compound	space group	case	theory	remark	net spin magnetization integrated over the cell [Bohr magnetons]	largest on-site spin moment [Bohr magnetons]
TiS₂I₂	-	substitutional chlorine on the sulfur site (Cl_S) (site 1 of 2) in a sheet, 1 in 12	optPBE-vdW	-	1	0.326
In₅Ga₃Se₄S₄	P3m1, #156	neutral missing gallium atom (v_Ga) (site 2 of 3), 48-atom cell	DFT (LDA)	doubtful: the moment doesn't fit the electron count, so bands are partly filled on this k-mesh	0.527	0.074
AcScO₃	Imma, #74	substitutional strontium on the actinium site (Sr_Ac), 1 in 8	DFT-PBEsol	doubtful: the moment doesn't fit the electron count, so bands are partly filled on this k-mesh	0.774	0.058
Ba2H3Br	P-3m1	O substituting for H (12-fold site), 16.7% O	DFT-PBEsol	-	0.927	0.442
LiTlPb₂O₆	R3, #146	substitutional indium on the lead site (In_Pb) (site 2 of 2), 1 in 8	DFT (LDA)	-	1	0.112
BaZrO3	I4/mcm	Si substituting for O (4-fold site), 1 in 24	mTASK	-	1.996	0.548
RaSrHfSnO6	F-43m	In substituting for Hf, 1 in 4	DFT-r2SCAN	doubtful	0.324	0.027
Ba2AlTaO6	R-3m	Cd substituting for Al (site 1 of 2), 1 in 4	WC	-	0.965	0.148